Compound  Symmetry  Case  Functional  Remark  Surface energy σ [J/m^2]
tetragonal PtIr3 (110) surface  P4/mmm, no. 123  7.7 Å thick film  HSE06  doubtful: it includes the strain energy of another functional's geometry  3.04
cubic VCsCl6 (110) surface  F-43m, no. 216  14.2 Å thick film  SevenNet-l3i5 (machine-learned potential)  -  0.04
orthorhombic KCNS (010) surface  -  16.4 Å thick film  MACE-MPA-0 (machine-learned potential)  -  0.20
orthorhombic MoTa2Ti (010) surface  Immm, no. 71  6.9 Å thick film  EAM (force field)  -  1.89
orthorhombic PdK2Te2 (100) surface  Immm, no. 71  12.0 Å thick film  SCAN  doubtful: it includes the strain energy of another functional's geometry  0.61
orthorhombic CuAg9 (110) surface  Pmmm, no. 47  6.9 Å thick film  LDA  doubtful: it includes the strain energy of another functional's geometry  1.33
monoclinic In7Au2Sr3 (100) surface  C2/m, no. 12  15.0 Å thick film  PET-MAD-S 1.6 (machine-learned potential)  -  0.64
Zr5NbC5  C2/m  (100) surface, 14.7 Å film  PBEsol  -  3.74
rhombohedral ZrScN2 (11-20) surface  R-3m, no. 166  11.2 Å thick film  r2SCAN+SOC  doubtful: it includes the strain energy of another functional's geometry  2.98
YAu4  C2/m  (100) surface, 10.0 Å film  r2SCAN  -  1.28
Zr2Si  I4/mmm  (100) surface, 5.8 Å film  r2SCAN+rVV10  -  2.10
tetragonal Ni2Si (100) surface  P4/nmm, no. 129  11.9 Å thick film  PBEsol  -  2.14